Simulation summary

| compound | system | functional | remark | result |
|---|---|---|---|---|
| second transition state in the aqueous cleavage of the Si-Ge bond of SiH(OH)2-GeH3 (a cluster model of SiGe) by F⁻ with NH4⁺ | 3 further explicit waters, etchant at 1 mol/L, its parts already together, associative path; at this point: Si-Ge breaks | ωB97M-V/SMD//B3LYP-D4 | - | Wiberg bond order between the central Si and the leaving Ge 0.33; partial charge on the central Si from IAO population analysis 1.60 e; leaving Ge atom charge (IAO) -0.30 e |
| first transition state in the aqueous cleavage of the Si-Ge bond of SiH-Ge at a corner of a ten-atom cage cut from silicon and capped with H, as on a (111) face, with Si elsewhere (a cluster model of SiGe) by F⁻ | 3 further explicit waters, etchant at 1 mol/L, associative path; at this point: Si-F forms | ωB97M-V/SMD//B3LYP-D4 | - | Wiberg bond order between the central Si and the leaving Ge 0.85; partial charge on the central Si from IAO population analysis 0.27 e; leaving Ge atom charge (IAO) -0.03 e; Wiberg bond order of the Si–F bond being formed 0.14 |
| the first intermediate in the aqueous cleavage of the Si-Ge bond of Si(GeH3)(OH)2-GeH3 (a cluster model of SiGe) by HF with HCl | 3 further explicit waters, etchant at 1 mol/L, its parts already together, associative path; at this point: adduct | ωB97M-V/SMD//B3LYP-D4 | - | Wiberg bond order between the central Si and the leaving Ge 0.91; partial charge on the central Si from IAO population analysis 1.17 e; leaving Ge atom charge (IAO) 0.17 e; bond order (Wiberg) of the new Si–F linkage 0.49 |
| transition state in the aqueous oxidation of the Si-Ge bond of Si(GeH3)3-GeH3 (a cluster model of SiGe) by H2SO5 | 3 further explicit waters, etchant at 1 mol/L, its parts already together, one-step oxidation; at this point: Si-O forms, Ge-O forms, Si-Ge breaks, O-O breaks and 2 H transfers | ωB97M-V/SMD//B3LYP-D4 | probably too high, as this functional overestimates saddles with a long O-O bond | Wiberg bond order between the central Si and the leaving Ge 0.78; partial charge on the central Si from IAO population analysis 0.12 e; leaving Ge atom charge (IAO) 0.32 e; Wiberg bond order of the Si–O bond being formed 0.23 |